DFT results

| Formula | Symmetry | Case | Functional | Result |
|---|---|---|---|---|
| strontium tin oxide (SrSnO) | No. 129 | - | r²SCAN | ρ<sub>calc</sub> 5.82 g/cc; energy relative to competing phases 175 meV atom⁻¹; cohesive energy per atom 4.44 eV atom⁻¹; N(E<sub>F</sub>) 0.25 per eV per atom |
| Pr2Co12P7 | P-6 | - | r²SCAN | compression modulus 187 GPa |
| Ti-Cr-Al compound Ti<sub>16</sub>CrAl<sub>15</sub> | No. 123 | double counting: fixed, bands: pbesol, kelvin: 600 | PBEsol+DMFT at 600 K with a fixed double counting, paramagnetic | paramagnetic DMFT band gap 0.0 eV; DMFT mass enhancement 1.44; coefficient of the T-linear electronic heat capacity per formula unit in DMFT 120.9 mJ/(mol K²); long-time μ<sub>loc</sub> (DMFT) 1.38 μB; instantaneous on-site magnetic moment m<sub>inst</sub> (DMFT) 2.5 μB |
| hafnium zirconium cobalt carbide (Hf<sub>20</sub>Zr<sub>6</sub>CoC<sub>27</sub>) | No. 225 | - | r²SCAN | formation energy from the elements -1.0 eV atom⁻¹ |